First-principles data

Crystal	Space group	Case	Method	Result
face-centered cubic titanium	-	+1.6% biaxial strain in the (111) plane	DFT-PBEsol	resistivity times mean free path, ρλ (in the basal plane) 5.281 10⁻¹⁶ Ω m²; resistivity times mean free path, ρλ (along c) 5.774 10⁻¹⁶ Ω m²; energy relative to the unstrained cell 5.231 meV/atom; mean in-plane stress, positive in tension 3.227 GPa
CMo₂N₂Zr	P3m1	-	DFT-PBEsol	resistivity times mean free path, ρλ (in the basal plane) 7.104 10⁻¹⁶ Ω m²; resistivity times mean free path, ρλ (along c) 20.68 10⁻¹⁶ Ω m²; Poisson's ratio (Hill average) 0.334; longitudinal speed of sound in a polycrystal 7.412 km/s; transverse speed of sound in a polycrystal 3.702 km/s; elastic Debye temperature 562.1 K
AgPt	P4/mmm	on the lattice of PtZn	DFT (LDA)	resistivity times mean free path, ρλ (in the basal plane) 6.636 10⁻¹⁶ Ω m²; resistivity times mean free path, ρλ (along c) 7.678 10⁻¹⁶ Ω m²
CsN2	I4/mmm	on the lattice of CsO2	revPBE	resistivity times mean free path, ρλ (in the basal plane) 22.88 10⁻¹⁶ Ω m²; resistivity times mean free path, ρλ (along c) 12.25 10⁻¹⁶ Ω m²
AlB2-type yttrium diboride	-	-3.6% biaxial strain in the (0001) plane	DFT (r2SCAN)	resistivity times mean free path, ρλ (in the basal plane) 9.302 10⁻¹⁶ Ω m²; resistivity times mean free path, ρλ (along c) 14.35 10⁻¹⁶ Ω m²; energy relative to the unstrained cell 39.85 meV/atom; mean in-plane stress, positive in tension -15.23 GPa
NbRe₂	I4/mmm	-	DFT-PBEsol	resistivity times mean free path, ρλ (in the basal plane) 5.362 10⁻¹⁶ Ω m²; resistivity times mean free path, ρλ (along c) 6.759 10⁻¹⁶ Ω m²
rock-salt zirconium mononitride	-	-3% biaxial strain in the (001) plane, other dimensions held	DFT-PBEsol	resistivity times mean free path, ρλ (in the basal plane) 6.163 10⁻¹⁶ Ω m²; resistivity times mean free path, ρλ (along c) 6.541 10⁻¹⁶ Ω m²; energy relative to the unstrained cell 51.18 meV/atom; mean in-plane stress, positive in tension -25.43 GPa
AlB2-type tantalum diboride	-	at 4 GPa	DFT-PBEsol	resistivity times mean free path, ρλ (in the basal plane) 5.707 10⁻¹⁶ Ω m²; resistivity times mean free path, ρλ (along c) 5.412 10⁻¹⁶ Ω m²
NWZr	P3m1	-	DFT (r2SCAN)	resistivity times mean free path, ρλ (in the basal plane) 13.65 10⁻¹⁶ Ω m²; resistivity times mean free path, ρλ (along c) 12.11 10⁻¹⁶ Ω m²
rubidium	Im-3m	+1.6% biaxial strain in the (001) plane, other dimensions held	DFT-PBEsol	resistivity times mean free path, ρλ (in the basal plane) 25.46 10⁻¹⁶ Ω m²; resistivity times mean free path, ρλ (along c) 25.68 10⁻¹⁶ Ω m²; energy relative to the unstrained cell 0.698 meV/atom; mean in-plane stress, positive in tension 0.084 GPa
C₂Mo	P6/mmm	on the lattice of MoB2	DFT-PBEsol	resistivity times mean free path, ρλ (in the basal plane) 3.264 10⁻¹⁶ Ω m²; resistivity times mean free path, ρλ (along c) 3.997 10⁻¹⁶ Ω m²
Hf2Pd	I4/mmm	-	DFT-PBEsol	resistivity times mean free path, ρλ (in the basal plane) 12.09 10⁻¹⁶ Ω m²; resistivity times mean free path, ρλ (along c) 12.18 10⁻¹⁶ Ω m²
Ag₂Pt	P-3m1	on the lattice of PtCu2	DFT (r2SCAN)	resistivity times mean free path, ρλ (in the basal plane) 7.109 10⁻¹⁶ Ω m²; resistivity times mean free path, ρλ (along c) 11.11 10⁻¹⁶ Ω m²
C₂Sc	P6/mmm	on the lattice of ScB2	DFT (r2SCAN)	resistivity times mean free path, ρλ (in the basal plane) 5.088 10⁻¹⁶ Ω m²; resistivity times mean free path, ρλ (along c) 9.989 10⁻¹⁶ Ω m²
fluorite-type AuIn₂	-	+0.5% uniaxial strain along [001]	DFT-PBEsol	resistivity times mean free path, ρλ (in the basal plane) 11.28 10⁻¹⁶ Ω m²; resistivity times mean free path, ρλ (along c) 11.00 10⁻¹⁶ Ω m²; energy relative to the unstrained cell -0.005 meV/atom; uniaxial stress, positive in tension 0.113 GPa
Ti2RuAl	P3m1	-	DFT (r2SCAN)	resistivity times mean free path, ρλ (in the basal plane) 9.362 10⁻¹⁶ Ω m²; resistivity times mean free path, ρλ (along c) 24.60 10⁻¹⁶ Ω m²
CdI2-type palladium ditelluride	-	at 1 GPa	DFT-PBEsol	resistivity times mean free path, ρλ (in the basal plane) 11.95 10⁻¹⁶ Ω m²; resistivity times mean free path, ρλ (along c) 13.10 10⁻¹⁶ Ω m²
gamma-titanium aluminide	P4/mmm	+3% biaxial strain in the (001) plane, other dimensions held	optB88-vdW	resistivity times mean free path, ρλ (in the basal plane) 8.683 10⁻¹⁶ Ω m²; resistivity times mean free path, ρλ (along c) 11.44 10⁻¹⁶ Ω m²; mean in-plane stress, positive in tension 6.780 GPa
indium	I4/mmm	at 1 GPa	DFT-PBEsol	resistivity times mean free path, ρλ (in the basal plane) 6.537 10⁻¹⁶ Ω m²; resistivity times mean free path, ρλ (along c) 7.382 10⁻¹⁶ Ω m²
ε-titanium dihydride	I4/mmm	-	DFT-PBE	resistivity times mean free path, ρλ (in the basal plane) 16.10 10⁻¹⁶ Ω m²; resistivity times mean free path, ρλ (along c) 13.63 10⁻¹⁶ Ω m²
D022 titanium trialuminide	-	+1.6% uniaxial strain along [001]	DFT (r2SCAN)	resistivity times mean free path, ρλ (in the basal plane) 14.02 10⁻¹⁶ Ω m²; resistivity times mean free path, ρλ (along c) 15.74 10⁻¹⁶ Ω m²; energy relative to the unstrained cell 2.833 meV/atom; uniaxial stress, positive in tension 3.524 GPa
beta-tin	I4₁/amd	+2.4% biaxial strain in the (001) plane, other dimensions held	DFT (r2SCAN)	resistivity times mean free path, ρλ (in the basal plane) 8.350 10⁻¹⁶ Ω m²; resistivity times mean free path, ρλ (along c) 10.24 10⁻¹⁶ Ω m²; mean in-plane stress, positive in tension 2.529 GPa
AgCu₂Rh	P3m1	-	DFT (r2SCAN)	resistivity times mean free path, ρλ (in the basal plane) 6.549 10⁻¹⁶ Ω m²; resistivity times mean free path, ρλ (along c) 12.79 10⁻¹⁶ Ω m²
ordered Ta₀.₅Nb₀.₅B	P-6m2	on the lattice of TaNbC2	DFT-PBEsol	resistivity times mean free path, ρλ (in the basal plane) 51.68 10⁻¹⁶ Ω m²; resistivity times mean free path, ρλ (along c) 23.96 10⁻¹⁶ Ω m²